Calculated properties

Crystal; Space group; Case; Theory; Remark; Result
Hf3Zr2S6Te4; Cm; 2D sheet, 2L; rev-vdW-DF2; -; density of states within about 0.2 eV of the Fermi level 0.152 states/eV per atom
TbIr2Si2(100) surface; I4/mmm; 8.1 Å thick layer; DFT-PBEsol; -; "density of states within about 0.2 eV of the Fermi level 1.803 states/eV per atom; spin polarisation near the Fermi level -65.85 %; largest spin moment on one atom 5.869 μB"
Ni2AuSn2(11-20) surface; P3m1; 4.3 Å thick layer; HSE12+SOC; -; density of states within about 0.2 eV of the Fermi level 0.405 states/eV per atom
La4Cu2O(100) surface; I4/mmm; 9.8 Å thick layer; r2SCAN+rVV10; -; density of states within about 0.2 eV of the Fermi level 0.925 states/eV per atom
V3Co7(100) surface; C2/m; 18.6 Å thick layer; DFT-PBEsol; doubtful: the cells may be in different spin or electronic states, so their differences needn't come from the stated change; density of states within about 0.2 eV of the Fermi level 1.006 states/eV per atom
NbCrSi; P-62m; -; DFT-PBEsol; -; density of states within about 0.2 eV of the Fermi level 0.541 states/eV per atom
IrCuZnGa; I-4m2; -; LDA+SOC; -; "density of states within about 0.2 eV of the Fermi level 0.330 states/eV per atom; mean Fermi velocity 6.666 10⁵ m/s"
Pt2Au(110) surface; I4/mmm; 5.9 Å thick layer; r2SCAN+SOC; -; density of states within about 0.2 eV of the Fermi level 1.147 states/eV per atom
Hf2NiAsP(10-10) surface; P63/mmc; 9.8 Å thick layer; DFT-r2SCAN; -; density of states within about 0.2 eV of the Fermi level 0.412 states/eV per atom
Mn2ZnC; P63/mmc; (10-10) surface, 12.2 Å film; DFT-PBEsol; -; "density of states within about 0.2 eV of the Fermi level 0.657 states/eV per atom; spin polarisation near the Fermi level 4.98 %; largest spin moment on one atom 2.665 μB"
NbCoSi; P4/nmm; (001) surface, 12.3 Å film; DFT-HSE06; -; density of states within about 0.2 eV of the Fermi level 0.293 states/eV per atom
calcium iridate(0001) surface; R-3; 9.7 Å thick layer; PBEsol+SOC; -; "density of states within about 0.2 eV of the Fermi level 0.812 states/eV per atom; largest spin moment on one atom 0.059 μB; largest orbital moment on one atom, in size 0.023 μB"
Cu3Al5; C2/m; -; AM05; -; density of states within about 0.2 eV of the Fermi level 0.324 states/eV per atom
CaCuSn; P4/nmm; -; DFT-PBEsol; -; density of states within about 0.2 eV of the Fermi level 0.491 states/eV per atom
LaY4Ag; P4/mmm; -; DFT-PBEsol; -; "density of states within about 0.2 eV of the Fermi level 1.566 states/eV per atom; shear modulus (Hill average) 20.88 GPa; Young's modulus (Hill average) 54.20 GPa; elastic constant C11 78.61 GPa; elastic constant C12 19.52 GPa; elastic constant C13 39.32 GPa"
PtNi2(100) surface; C2/m; 3.9 Å thick layer; DFT-r2SCAN; -; "density of states within about 0.2 eV of the Fermi level 0.826 states/eV per atom; spin polarisation near the Fermi level -55.95 %; largest spin moment on one atom 1.151 μB"
Sr5AgZn4(110) surface; P4/mmm; 8.1 Å thick layer; DFT-r2SCAN; -; density of states within about 0.2 eV of the Fermi level 0.865 states/eV per atom
YHf2Rh3(101) surface; P4/mmm; 9.2 Å thick layer; DFT-HSE06; -; density of states within about 0.2 eV of the Fermi level 0.482 states/eV per atom
TiHf2NbC4(11-20) surface; R3m; 8.0 Å thick layer; DFT-r2SCAN; -; density of states within about 0.2 eV of the Fermi level 0.285 states/eV per atom
TiAu2Zn2(001) surface; Cmcm; 8.6 Å thick layer; DFT-HSE06; -; density of states within about 0.2 eV of the Fermi level 0.445 states/eV per atom
Pt5PdGe2Si; Amm2; -; DFT (LDA); doubtful: the k-mesh, or the interpolation on it, may be too coarse; density of states within about 0.2 eV of the Fermi level 0.257 states/eV per atom
Sn2HgBi2; P4/mbm; -; optB86b-vdW; -; density of states within about 0.2 eV of the Fermi level 0.481 states/eV per atom
MgTiAu4; Cmmm; (010) surface, 4.3 Å film; MS-PBEl; -; density of states within about 0.2 eV of the Fermi level 1.053 states/eV per atom
HfNiGe(010) surface; Pnma; 7.7 Å thick layer; DFT (LDA); -; density of states within about 0.2 eV of the Fermi level 0.846 states/eV per atom